Computed values

When W_Ga near the a-Al2O3/a-InGa3Zn2O8 interface (6.4 Å into the amorphous InGa3Zn2O8 from interface 1) is calculated with HISS (remark: one site in one model; the glass itself may hold the carrier; includes a wider rearrangement of the stack; an unsure charge correction), the (+3/+2) charge transition level above the a-InGa3Zn2O8 VBM is 2.98 eV.